Computed values

At the HSE06 on r²SCAN+rVV10 geometries level, a freestanding HfO$_{2}$ membrane with (-101) faces and 8 cation layers, derived from the monoclinic P21/c polymorph (-1.5% equibiaxial strain, adsorbate-free) (remark: not checked against measurements) shows a surface energy per unit area (mean of both faces, relative to the equally strained crystal) of 1.44 J m⁻², an E − E$_{bulk}$(monoclinic P21/c, unstrained) of 393.7 meV per cation, a relative energy of the identically strained bulk counterpart (unstrained monoclinic P21/c bulk taken as zero) of 15.9 meV per cation and an abs(E$_{vac}$(top face) − E$_{vac}$(bottom face)) of 0.00 eV.
At the one-shot HSE06 on r²SCAN+rVV10 orbitals and geometries level, a freestanding (111)-oriented Hf$_{0.5}$Zr$_{0.5}$O$_{2}$ thin film 5 cation layers thick, cut from the ferroelectric orthorhombic Pca2_1 phase (P ∥ c, alternating Hf/Zr planes, 1 × (NH$_{2}$⁻ on the P+ face, H⁺ on the P− face) adsorbed per 45 Å²) (remark: not checked against measurements) shows a surface energy per unit area (mean of both faces, relative to the crystal and free NH3 at 0 K) of 1.02 J m⁻², an energy measured from the monoclinic (P21/c) bulk and a reservoir of free NH$_{3}$ at 0 K of 356.3 meV per cation, an E(parent bulk) − E(monoclinic P21/c bulk) of 66.1 meV per cation and a NH$_{3}$ uptake energy of the bare film, normalised to the number of charge pairs placed on its faces (negative if favourable) of -1.536 eV.
According to HSE06 on r²SCAN+rVV10 geometries, an unsupported 6-cation-layer ZrO$_{2}$ (110) slab cleaved from the tetragonal P42/nmc phase (top and bottom surfaces each with 2 HCl added per 26 Å², Miller indices of the 3.6 × 3.6 × 5.2 Å cell) (remark: not checked against measurements; it may have no barrier to the lower form; only metastable) has a surface energy per unit area (mean of both faces, relative to the crystal and free HCl at 0 K) of 0.09 J m⁻², an energy measured from the monoclinic (P21/c) bulk and a reservoir of free HCl at 0 K of 120.8 meV per cation and a ΔE per adsorbed HCl with respect to the clean film (negative when adsorption is favored) of -1.397 eV.